Simulation summary

We ran r2SCAN on cubic platinum antimonide (PtSb) (F-43m) and found that its density of states within about 0.2 eV of the Fermi level is 0.665 states/eV per atom, its mean Fermi velocity is 8.413 10⁵ m/s and its energy relative to the P63/mmc structure is 263.1 meV/atom.

We ran optB88-vdW on hexagonal Mn2AsP2 (P6_3/mmc) (+2.25% biaxial strain in the (11-20) plane) and found that its density of states within about 0.2 eV of the Fermi level is 0.730 states/eV per atom.

When tetragonal platinum nickel silicide (PtNi3Si4) (P4mm) is calculated with LDA, the density of states within about 0.2 eV of the Fermi level is 0.298 states/eV per atom.

When hexagonal molybdenum rhenium selenide (MoReSe4) (P-6m2) (at 1.5 GPa) is calculated with LDA, the density of states within about 0.2 eV of the Fermi level is 0.569 states/eV per atom.

When orthorhombic molybdenum iron boride (MoFeB2) (Pmc2_1) (on the lattice of CrFeB2) is calculated with PBE, the density of states within about 0.2 eV of the Fermi level is 0.554 states/eV per atom, the spin polarisation near the Fermi level is -37.14 % and the largest spin moment on one atom is 1.247 μB.

When rhombohedral lanthanum ruthenium aluminum oxide (La2RuAlO6) (R-3) (-1.5% uniaxial strain along [0001], other dimensions held) is calculated with PBE, the density of states within about 0.2 eV of the Fermi level is 0.462 states/eV per atom, the spin polarisation near the Fermi level is -92.91 %, the largest spin moment on one atom is 0.735 μB, the energy relative to the unstrained cell is 2.376 meV/atom and the uniaxial stress, positive in tension is -3.949 GPa.

We ran LDA on Nb6PtAu (Pm-3) and found that its density of states within about 0.2 eV of the Fermi level is 1.212 states/eV per atom.

We ran PBE on InGaTe2 (P4/mmm) and found that its density of states within about 0.2 eV of the Fermi level is 0.479 states/eV per atom and its mean Fermi velocity is 7.677 10⁵ m/s.

We ran PBE on monoclinic strontium tantalum niobium carbide (SrTaNb2C6) (Cm) (-3.6% biaxial strain in the (010) plane) and found that its density of states within about 0.2 eV of the Fermi level is 0.419 states/eV per atom, its energy relative to the unstrained cell is 24.05 meV/atom and its mean in-plane stress, positive in tension is -8.534 GPa.

We ran PBE on a sheet of manganese gallium aluminum selenide (MnGaAlSe4) and found that its density of states within about 0.2 eV of the Fermi level is 0.253 states/eV per atom, its spin polarisation near the Fermi level is 23.44 % and its largest spin moment on one atom is 4.041 μB.

When CoCuAl2 (Fm-3m) is calculated with SCAN, the density of states within about 0.2 eV of the Fermi level is 0.529 states/eV per atom and the mean Fermi velocity is 5.435 10⁵ m/s.

We ran LDA on hexagonal ordered CuSe0.5Te0.5 (P-6m2) (+1.6% uniaxial strain along [0001], other dimensions held) and found that its density of states within about 0.2 eV of the Fermi level is 0.552 states/eV per atom and its mean Fermi velocity is 6.728 10⁵ m/s.

We ran rev-vdW-DF2 on rhombohedral iron chloride (FeCl2) (R-3m) (+1.5% biaxial strain in the (0001) plane) and found that its density of states within about 0.2 eV of the Fermi level is 0.873 states/eV per atom, its mean Fermi velocity is 1.380 10⁵ m/s, its spin polarisation near the Fermi level is -100 %, its largest spin moment on one atom is 3.506 μB, its energy relative to the unstrained cell is 2.187 meV/atom and its mean in-plane stress, positive in tension is 1.260 GPa. Measurements on unstrained FeCl2 (hexagonal, R-3m) find an ordered moment of 4.4 μB (for Fe, neutron diffraction).

We ran r2SCAN on tetragonal intermetallic CoAg (P4/nmm) and found that its density of states within about 0.2 eV of the Fermi level is 0.592 states/eV per atom, its mean Fermi velocity is 4.719 10⁵ m/s, its spin polarisation near the Fermi level is -54.27 % and its largest spin moment on one atom is 2.006 μB.

When cubic ordered Ta0.25Nb0.75C (Pm-3m) is calculated with r2SCAN, the density of states within about 0.2 eV of the Fermi level is 0.340 states/eV per atom.

We ran PBEsol on cubic intermetallic TiMoCo4 (F-43m) and found that its density of states within about 0.2 eV of the Fermi level is 1.724 states/eV per atom.